Computed values

We ran r2SCAN+rVV10 on monoclinic GaTe (C2/m) and found that its formation energy from the elements is -0.42 eV/atom. In the lab, it shows a formation enthalpy of -78 kJ/mol (298 K, calorimetry).

When Ba1 Be2 S3 (Cmcm) is calculated with r²SCAN, the formation energy from the elements is -1.61 eV/atom.